DFT results

Crystal & Space group & System & Functional & Remark & Specific surface energy [J/m^2] \\
\hline
(110)-oriented beta-WO₃ surface & Pbcn, orthorhombic & outermost layer WO, subsurface 2 O & r2SCAN & - & 0.52 \\
WRu6Al5 & Cmmm & (010) surface, ending in Ru2Al2 over WRu2Al & r2SCAN & - & 2.42 \\
(010)-oriented K₂U₃O₈(IO₃)₄ surface & P1̄, triclinic & outermost layer O, subsurface O and K & r2SCAN & - & 0.32 \\
(0001)-oriented SrAgP surface & P6₃/mmc, hexagonal & outermost layer half a plane of Sr, subsurface AgP & r2SCAN & The ionisation energy lies outside the usual range, so it may be wrong & 0.98 \\
(101)-oriented V₃(P₂S₆)₂ surface & C2, monoclinic & outermost layer half a plane of S, subsurface 2 P, half a plane of S and V₃S₈ & r²SCAN+rVV10 & - & 0.59 \\
(101̄0)-oriented Mg₂MoB₆ surface & P6/mmm, hexagonal & outermost layer MgB₂, subsurface MoB₂ & r2SCAN & - & 2.55 \\
(100)-oriented ordered SrZr₀.₅Ti₀.₅O₃ surface & I4/m, tetragonal & outermost layer O, subsurface O and Sr₂ZrTiO₂ & r2SCAN & - & 1.21 \\
(001)-oriented CaSi(PO₄)₂ surface & C2/m, monoclinic & outermost layer half a plane of Ca, subsurface O & r2SCAN & - & 0.88 \\
(011̄)-oriented K₃NS₂O₆·H₂O surface & P1̄, triclinic & outermost layer O, subsurface 2 O & r2SCAN & - & 0.20 \\
(110)-oriented Sr₂MnTiO₆ surface & Fm3̄m, cubic & outermost layer half a plane of O, subsurface Sr₂MnTiO₂ & r²SCAN+U & - & 1.41 \\
(013)-oriented Mg₆Ge₂Si surface & Immm, orthorhombic & outermost layer 3 Mg, subsurface Ge₂Si & r2SCAN & - & 0.66 \\
(100)-oriented MgTiCo₄ surface & F4̄3m, cubic & outermost layer half a plane of Mg, subsurface 2 Co & r2SCAN & - & 2.20 \\